Computed values

formula	space group	functional	result
In5IrYb	P4/mmm	DFT (r2SCAN)	shear modulus 38.8 GPa; Young's modulus 99.3 GPa; Poisson ratio 0.28; density 9.75 g/cm³; hydrostatic bulk modulus 74.6 GPa; universal anisotropy index 0.18
SnNiCe	Pnma	DFT (r2SCAN)	log moment slope with log volume 1.12; hydrostatic bulk modulus 72.2 GPa
In3Zr3Hf2	Immm	DFT (r2SCAN)	width of hyperbolic range 0.00 eV; mean interband ε2 from 800 to 2500 nm 38
TaSr2N3	C2/c	DFT (r2SCAN)	elastic constant (C46) -6.0 GPa
VTa3S6	P6322	DFT (r2SCAN)	electrons per atom (filled shells, Ta 5d) 4.0; electrons per atom (filled shells, V 3d) 3.8; band centre from the Fermi level (filled shells, V 3d) -2.49 eV; electrons per atom (filled shells, S 3p) 4.5; band centre from the Fermi level (filled shells, S 3p) -4.67 eV
IrRuFeTi	F-43m	DFT (r2SCAN)	reflectance (450 nm) 62 %; reflectance (550 nm) 55 %; reflectance (633 nm) 56 %; reflectance (650 nm) 58 %
Sn2CuMgBa	I-4m2	DFT (r2SCAN)	shear modulus 28.7 GPa; Young's modulus 71.9 GPa; Poisson ratio 0.25; density 5.80 g/cm³; hydrostatic bulk modulus 48.5 GPa; universal anisotropy index 0.04
Pd3Sb	I4/mmm	DFT (r2SCAN)	formation energy -0.38 eV/atom